Simulation summary

With DFT-PBEsol, we obtain for trigonal HgZnS2 (space group P3m1, No. 156) (+3% uniaxial strain along [11-20], other dimensions held) a mean nearest-neighbour distance of 2.396 Å, a smallest first-neighbour distance of zinc of 2.328 Å and a distance from Zn to its farthest first-shell neighbor of 2.421 Å.
Calculations on cubic AuZn (space group Pm-3m, No. 221) (on the lattice of MnZn) with DFT-PBE yield a mean nearest-neighbour distance of 2.620 Å and an average Au-site bond length (8 nearest neighbors) of 2.620 Å.
With DFT-PBE, we obtain for tetragonal WVO4 (space group I-4m2, No. 119) (on the lattice of TiVO4) a mean nearest-neighbour distance of 1.923 Å and an average W-site bond length (6 nearest neighbors) of 1.925 Å.
With DFT-PBEsol, we obtain for LiNb2AgO6 (space group R32) (on the lattice of LiOs2AgO6) a mean nearest-neighbour distance of 1.984 Å and an average Nb-site bond length (6 nearest neighbors) of 1.959 Å.
Calculations on alpha-quartz GeO2 (space group P3221, No. 154) (+3% biaxial strain in the (0001) plane, other dimensions held) with DFT-PBEsol yield a mean nearest-neighbour distance of 1.755 Å, a smallest first-neighbour distance of oxygen of 1.755 Å and a distance from O to its farthest first-shell neighbor of 1.759 Å.
With DFT-PBE, we obtain for tetragonal RbMoRuAs2 (space group I-4m2, No. 119) (+2.4% uniaxial strain along [110], other dimensions held) a mean nearest-neighbour distance of 2.748 Å, a smallest first-neighbour distance of rubidium of 3.564 Å and a distance from Rb to its farthest first-shell neighbor of 4.347 Å.
With DFT-PBEsol, we obtain for monoclinic Zn2GaAl3O8 (space group Cm, No. 8) (+2.4% biaxial strain in the (100) plane, other dimensions held) a mean nearest-neighbour distance of 1.935 Å, a smallest first-neighbour distance of gallium of 1.856 Å and a distance from Ga to its farthest first-shell neighbor of 2.031 Å.
With DFT-PBEsol, we obtain for a nanosheet of WMoTe4 (-1.5% biaxial strain in its plane) a mean nearest-neighbour distance of 2.713 Å, a thickness t measured between outermost atomic centres of 4.167 Å, a smallest first-neighbour distance of molybdenum of 2.680 Å and a distance from Mo to its farthest first-shell neighbor of 2.797 Å.
Calculations on monoclinic Ga5Al3As4Sb4 (space group Cm, No. 8) (+2% uniaxial strain along [100], other dimensions held) with DFT (LDA) yield a mean nearest-neighbour distance of 2.512 Å, a smallest first-neighbour distance of antimony of 2.570 Å and a distance from Sb to its farthest first-shell neighbor of 2.683 Å.
With DFT-r2SCAN, we obtain for orthorhombic GeSi5 (space group Pmma, No. 51) (-2.4% uniaxial strain along [010], other dimensions held) a mean nearest-neighbour distance of 2.340 Å, a smallest first-neighbour distance of silicon of 2.332 Å and a distance from Si to its farthest first-shell neighbor of 2.387 Å.
Calculations on monoclinic SbPO5 (space group C2/c, No. 15) (+3.6% shear strain between [010] and [100]) with DFT (LDA) yield a mean nearest-neighbour distance of 1.644 Å, a smallest first-neighbour distance of antimony of 1.914 Å and a distance from Sb to its farthest first-shell neighbor of 2.012 Å.
With DFT-PBEsol, we obtain for tetragonal Fe3Pt2Ni3 (space group P4mm, No. 99) (-4.5% uniaxial strain along [110], other dimensions held) a mean nearest-neighbour distance of 2.445 Å, a smallest first-neighbour distance of iron of 2.445 Å and a distance from Fe to its farthest first-shell neighbor of 2.641 Å.
Calculations on trigonal Ag4ClI3 (space group P3m1, No. 156) (+3% shear strain between [1-100] and [0001]) with PBE+D3(BJ) yield a mean nearest-neighbour distance of 2.777 Å, a smallest first-neighbour distance of iodine of 2.809 Å and a distance from I to its farthest first-shell neighbor of 2.943 Å.
Calculations on hexagonal TaMoS2Se2 (space group P-6m2, No. 187) (+2.4% biaxial strain in the (0001) plane, other dimensions held) with PBE+D3(BJ) yield a mean nearest-neighbour distance of 2.514 Å, a smallest first-neighbour distance of molybdenum of 2.545 Å and a distance from Mo to its farthest first-shell neighbor of 2.545 Å.
Calculations on tetragonal BaSrW2O8 (space group I-4, No. 82) (+2.25% biaxial strain in the (001) plane, other dimensions held) with DFT-PBEsol yield a mean nearest-neighbour distance of 1.942 Å, a smallest first-neighbour distance of oxygen of 1.797 Å and a distance from O to its farthest first-shell neighbor of 1.800 Å.
Calculations on orthorhombic Sc3TaO7 (space group Cmmm, No. 65) (on the lattice of Y3TaO7) with DFT-PBE yield a mean nearest-neighbour distance of 2.107 Å and a d_avg (Sc site to first-shell neighbours) of 2.374 Å.
Calculations on TaNbO5 (space group P2/m) (-2.25% uniaxial strain along [010], other dimensions held) with DFT-PBEsol yield a mean nearest-neighbour distance of 1.856 Å, a smallest first-neighbour distance of oxygen of 1.809 Å and a distance from O to its farthest first-shell neighbor of 1.918 Å.
With DFT-r2SCAN, we obtain for tetragonal CdZnSe2 (space group P-4m2, No. 115) (+3% biaxial strain in the (001) plane, other dimensions held) a mean nearest-neighbour distance of 2.567 Å, a smallest first-neighbour distance of zinc of 2.527 Å and a distance from Zn to its farthest first-shell neighbor of 2.527 Å.
Calculations on monoclinic Ga5AlAs6 (space group Cm, No. 8) (+1% biaxial strain in the (001) plane, other dimensions held) with DFT-r2SCAN yield a mean nearest-neighbour distance of 2.464 Å, a smallest first-neighbour distance of gallium of 2.458 Å and a distance from Ga to its farthest first-shell neighbor of 2.484 Å.
Calculations on trigonal Pt3Se4Te2 (space group P3m1, No. 156) (+2% biaxial strain in the (0001) plane, other dimensions held) with rev-vdW-DF2 yield a mean nearest-neighbour distance of 2.620 Å, a smallest first-neighbour distance of tellurium of 2.672 Å and a distance from Te to its farthest first-shell neighbor of 2.678 Å.
Calculations on hexagonal TaMoTe4 (space group P-6m2, No. 187) (+2.4% biaxial strain in the (0001) plane, other dimensions held) with rev-vdW-DF2 yield a mean nearest-neighbour distance of 2.787 Å, a smallest first-neighbour distance of tantalum of 2.809 Å and a distance from Ta to its farthest first-shell neighbor of 2.809 Å.
Calculations on rhombohedral EuTlSSe (space group R3m, No. 160) (on the lattice of YbTlSSe) with DFT-PBE yield a mean nearest-neighbour distance of 2.894 Å and an average Eu-site bond length (6 nearest neighbors) of 2.847 Å.
With DFT-PBEsol, we obtain for Ba2FeNbO6 (space group P4/mmm) (+3% uniaxial strain along [100], other dimensions held) (remark: not the ground state) a mean nearest-neighbour distance of 2.143 Å, a smallest first-neighbour distance of niobium of 1.957 Å and a distance from Nb to its farthest first-shell neighbor of 2.053 Å.
Calculations on Sr2TiNbO6 (space group Fm-3m) (+1.5% uniaxial strain along [110], other dimensions held) with DFT-PBEsol yield a mean nearest-neighbour distance of 2.141 Å, a smallest first-neighbour distance of niobium of 1.993 Å and a distance from Nb to its farthest first-shell neighbor of 2.005 Å.
With DFT-PBE, we obtain for tetragonal LaGe2TaO8 (space group I-4m2, No. 119) (on the lattice of LaSi2TaO8) a mean nearest-neighbour distance of 1.818 Å and an average Ge-site bond length (4 nearest neighbors) of 1.743 Å.
Calculations on tetragonal Na2Mn2AsSb (space group P4mm, No. 99) (+2.4% uniaxial strain along [110], other dimensions held) with DFT-PBEsol yield a mean nearest-neighbour distance of 2.743 Å, a smallest first-neighbour distance of sodium of 3.111 Å and a distance from Na to its farthest first-shell neighbor of 3.701 Å.
Calculations on hexagonal WSe2 (space group P63/mmc, No. 194) (on the lattice of WS2) with r2SCAN+rVV10 yield a mean nearest-neighbour distance of 2.497 Å and an average Se-site bond length (3 nearest neighbors) of 2.497 Å.
Calculations on Sn3S4Se2 (space group P-3m1) (+1.5% biaxial strain in the (0001) plane, other dimensions held) with PBE+D3(BJ) yield a mean nearest-neighbour distance of 2.637 Å, a smallest first-neighbour distance of sulfur of 2.614 Å and a distance from S to its farthest first-shell neighbor of 2.618 Å.
Calculations on a nanosheet of Zr3TiSe4Te4 with DFT-PBE yield a mean nearest-neighbour distance of 2.706 Å, a thickness t measured between outermost atomic centres of 3.428 Å, a lattice parameter a of 7.669 Å and an average Zr-site bond length (6 nearest neighbors) of 2.803 Å.
Calculations on orthorhombic Mn3CuZn4 (space group Cmmm, No. 65) (+2.4% shear strain between [010] and [001]) with DFT-PBEsol yield a mean nearest-neighbour distance of 2.564 Å, a smallest first-neighbour distance of copper of 2.549 Å and a distance from Cu to its farthest first-shell neighbor of 2.764 Å.
With rev-vdW-DF2, we obtain for trigonal ScGe2SbTe5 (space group P3m1, No. 156) (+3% biaxial strain in the (0001) plane, other dimensions held) a mean nearest-neighbour distance of 2.977 Å, a smallest first-neighbour distance of tellurium of 2.915 Å and a distance from Te to its farthest first-shell neighbor of 3.293 Å.
With DFT-r2SCAN, we obtain for tetragonal BaCaTi2O6 (space group P4/mmm, No. 123) (+4.5% biaxial strain in the (110) plane, other dimensions held) a mean nearest-neighbour distance of 2.163 Å, a smallest first-neighbour distance of oxygen of 1.963 Å and a distance from O to its farthest first-shell neighbor of 2.138 Å.